Calculated properties

compound	case	method	remark	adsorption energy (negative if bound) [eV]
BF₃ on bare low-quartz SiO₂(0001) with siloxane bridges	coverage 0.70 × 10¹⁴ cm⁻², molecular state	rev-vdW-DF2//r2SCAN+rVV10	not checked against measurements	-0.22